DFT results

The (11-20) surface of AuPdSn2 (P-3m1) (8.4 Å film) was studied in PBE, where its γ_surf equals 0.78 J m-2.

The (001) surface of Co2Cu (P2/m) (12.1 Å film) was studied in PBE (remark: doubtful: it includes the strain energy of another functional's geometry), where its γ_surf equals 1.91 J m-2.